Calculated properties

[r²SCAN+rVV10] bare Mo(110), surface Mo atom (bonded to 10 Mo, and to N of the adsorbate; 0.1 Å above the adsorbate-free surface's top heavy atom) beside intact adsorbed SiMe3(NHSiMe3), coverage 0.89 per nm²: shortest bond length Mo-Mo = 2.73 Å, longest bond length Mo-Mo = 3.18 Å, bond length Mo-N (to the adsorbate) = 2.61 Å